DFT results

RbIF (I4/mmm, No. 139) was studied in LDA, where its ΔHf equals -2.07 eV atom⁻¹.

La3MnAlS7 (P63, No. 173) (ferromagnetic) was studied in r²SCAN, where its ΔHf equals -2.08 eV atom⁻¹.

Within vdW-DF-C09, Sn3PtS7Te (R3m, No. 160) (remark: doubtful: it includes the strain energy of another functional's geometry) is found to have a ΔHf of -0.51 eV atom⁻¹.

Co2Pt3Ni2 (I4mm) was studied in HSE06 (remark: doubtful: it includes the strain energy of another functional's geometry), where its ΔHf equals -0.25 eV atom⁻¹.

RuCo5Cu2 (P-6m2, No. 187) was studied in PBEsol, where its ΔHf equals 0.14 eV atom⁻¹.

Ag2LiSbTe4 (I-42m, No. 121) was studied in HSE06 (remark: doubtful: it includes the strain energy of another functional's geometry), where its ΔHf equals -0.29 eV atom⁻¹.

Within SOGGA, MnCoHfSi2 (I-4m2) is found to have a ΔHf of -0.72 eV atom⁻¹.

CdMnTe2 (Cm, No. 8) was studied in PBEsol, where its ΔHf equals -0.14 eV atom⁻¹.

Mn3Ni7 (C2/m, No. 12) was studied in HSE06 (remark: not the ground state; doubtful: it includes the strain energy of another functional's geometry), where its ΔHf equals -0.21 eV atom⁻¹.

Within HSE06, Ta2RhNi8 (C2/m, No. 12) (remark: doubtful: it includes the strain energy of another functional's geometry) is found to have a ΔHf of -0.17 eV atom⁻¹.

Within PBEsol, VFe6Ir (P4/mmm, No. 123) (remark: doubtful) is found to have a ΔHf of -0.07 eV atom⁻¹.

Within TM, Ba2BiI (P4/mmm) is found to have a ΔHf of -1.40 eV atom⁻¹.